SOGGA gives intermetallic Y2MnPt3Ga4 [P-4m2] an average DOS within approximately ±0.4 eV of the Fermi level of 0.578 states/eV per atom, a degree of spin polarisation around E_F of -10.42 % and a maximum local spin moment of 2.929 μ_B.
PBEsol predicts that neutral Cu on the Ir site (CuIr) in intermetallic MgSc4Ir2Cu [R-3m] (32-atom cell) has an average DOS within approximately ±0.4 eV of the Fermi level of 0.676 states/eV per atom.
HISS predicts that Zr2PtSi2 [C2/m] has an average DOS within approximately ±0.4 eV of the Fermi level of 0.394 states/eV per atom.
r2SCAN+rVV10 gives ZrIrAs [P31m] (remark: doubtful: the average over energy may be far from the value at the Fermi level itself, and can even change the other way) an average DOS within approximately ±0.4 eV of the Fermi level of 0.559 states/eV per atom.
LDA gives the hafnium ruthenium germanide Hf2RuGe2 [P4/mbm] an average DOS within approximately ±0.4 eV of the Fermi level of 0.404 states/eV per atom.
HSE06 gives a substitutional Zr impurity at the Sr site (ZrSr) (next to 7 Zn) in ordered SrMg0.25Zn0.75 [Pmm2] (1 in 16) an average DOS within approximately ±0.4 eV of the Fermi level of 0.742 states/eV per atom.
HSE06 predicts that intermetallic FeZn2Al6 [P-62m] has an average DOS within approximately ±0.4 eV of the Fermi level of 0.279 states/eV per atom.
optB86b-vdW predicts that a substitutional Se impurity at the Ir site (SeIr) in rutile iridium(IV) oxide (12.5% Se) has an average DOS within approximately ±0.4 eV of the Fermi level of 0.473 states/eV per atom.
PBEsol gives a neutral B vacancy in TaMnB4 [P6/mmm] (48-atom cell) an average DOS within approximately ±0.4 eV of the Fermi level of 0.288 states/eV per atom, a degree of spin polarisation around E_F of -6.33 % and a maximum local spin moment of 2.070 μ_B.
HSE06 predicts that a substitutional Al impurity at the Ga site (AlGa) in intermetallic YPd5Ga [P4/mmm] (1 in 4) has an average DOS within approximately ±0.4 eV of the Fermi level of 0.237 states/eV per atom.
r²SCAN predicts that a substitutional Ta impurity at the Nb site (TaNb) in NbTiCN [I41md] (1 in 8) has an average DOS within approximately ±0.4 eV of the Fermi level of 0.328 states/eV per atom.
r2SCAN+D3(BJ)-ATM+SOC predicts that neutral S on the Se site (SSe) (site 1 of 9) in MoTa4SSe9 [R3m] (45-atom cell) has an average DOS within approximately ±0.4 eV of the Fermi level of 0.497 states/eV per atom.
r2SCAN+SOC gives intermetallic YSc3Zn8 [P3m1] an average DOS within approximately ±0.4 eV of the Fermi level of 0.722 states/eV per atom.
r²SCAN predicts that intermetallic Mn2ZnGa9 [P1] (middle pair) has an average DOS within approximately ±0.4 eV of the Fermi level of 0.458 states/eV per atom, a degree of spin polarisation around E_F of -39.23 %, a total spin moment per cell of 11.99 μ_B and a maximum local spin moment of 3.140 μ_B.
HSE03 predicts that Ni5In3 [Cmmm] (remark: doubtful: the average over energy may be far from the value at the Fermi level itself, and can even change the other way) has an average DOS within approximately ±0.4 eV of the Fermi level of 0.412 states/eV per atom.
rev-vdW-DF2 gives a substitutional Ge impurity at the Sn site (GeSn) in intermetallic SrAuZn2Sn [I4mm] (11.1% Ge) an average DOS within approximately ±0.4 eV of the Fermi level of 0.360 states/eV per atom.